Simulation summary

rock-salt lead monoselenide(100) surface was studied in r²SCAN+rVV10, where its γ_surf equals 0.38 J/m2.